crystal; symmetry; theory; result
Mo2Pd3Pt; Pmm2; r2SCAN; "elastic modulus c11 426 GPa; elastic modulus c12 213 GPa; elastic modulus c13 118 GPa; elastic modulus c22 361 GPa; elastic modulus c23 198 GPa; elastic modulus c33 443 GPa"
Sn3WO6; C2/c; r2SCAN+rVV10; "elastic modulus c44 14.7 GPa; elastic modulus c55 8.3 GPa; elastic modulus c66 31.5 GPa; elastic modulus c15 -0.5 GPa; elastic modulus c25 2.8 GPa; elastic modulus c35 -3.0 GPa"
La2Ni2Ge; Immm; r2SCAN; "elastic modulus c44 17.0 GPa; elastic modulus c55 23.1 GPa; elastic modulus c66 37.1 GPa"
YFe6Ge6; P6/mmm; r2SCAN; "elastic modulus c11 238 GPa; elastic modulus c12 69.6 GPa; elastic modulus c13 53.9 GPa; elastic modulus c33 325 GPa; elastic modulus c44 65.2 GPa"
Zr2CoPdZn; P2_1/m; r2SCAN; "elastic modulus c11 146 GPa; elastic modulus c12 123 GPa; elastic modulus c13 98.6 GPa; elastic modulus c22 164 GPa; elastic modulus c23 106 GPa; elastic modulus c33 193 GPa"
SrMgAg2Al2; P-3m1; r2SCAN; "elastic modulus c11 128 GPa; elastic modulus c12 43.4 GPa; elastic modulus c13 21.7 GPa; elastic modulus c33 89.3 GPa; elastic modulus c44 23.5 GPa; elastic modulus c14 2.6 GPa"
MgNiP; P4/nmm; r2SCAN; "elastic modulus c11 195 GPa; elastic modulus c12 61.0 GPa; elastic modulus c13 82.6 GPa; elastic modulus c33 208 GPa; elastic modulus c44 70.5 GPa; elastic modulus c66 48.2 GPa"
Ag2SeO3; P21/c; r2SCAN; "elastic modulus c44 13.2 GPa; elastic modulus c55 5.8 GPa; elastic modulus c66 9.8 GPa; elastic modulus c15 2.0 GPa; elastic modulus c25 -0.7 GPa; elastic modulus c35 0.6 GPa"
Ti3W; P2_1/m; r2SCAN; elastic modulus c46 22.4 GPa
CoNi4Ru; C2/m; r2SCAN; "elastic modulus c11 369 GPa; elastic modulus c12 175 GPa; elastic modulus c13 124 GPa; elastic modulus c22 317 GPa; elastic modulus c23 175 GPa; elastic modulus c33 371 GPa"
C3H12Li2N6O7S; C2/c; r2SCAN+rVV10; elastic modulus c46 -1.0 GPa
C6H4BaN2O5; P-1; r2SCAN+rVV10; "elastic modulus c11 39.6 GPa; elastic modulus c12 17.9 GPa; elastic modulus c13 17.9 GPa; elastic modulus c22 34.7 GPa; elastic modulus c23 24.4 GPa; elastic modulus c33 70.9 GPa"
Pd3Au5; Cmmm; r2SCAN; "elastic modulus c11 188 GPa; elastic modulus c12 157 GPa; elastic modulus c13 159 GPa; elastic modulus c22 195 GPa; elastic modulus c23 139 GPa; elastic modulus c33 195 GPa"
B20 RhGe; P213; r2SCAN; "elastic modulus c11 135 GPa; elastic modulus c12 77.7 GPa; elastic modulus c44 78.0 GPa"
Cr3CoP4; Pm; r2SCAN; "elastic modulus c11 231 GPa; elastic modulus c12 36.1 GPa; elastic modulus c13 66.8 GPa; elastic modulus c22 152 GPa; elastic modulus c23 41.4 GPa; elastic modulus c33 226 GPa"
FeRu5Al4; P4/mmm; r2SCAN; "elastic modulus c11 346 GPa; elastic modulus c12 162 GPa; elastic modulus c13 164 GPa; elastic modulus c33 348 GPa; elastic modulus c44 143 GPa; elastic modulus c66 145 GPa"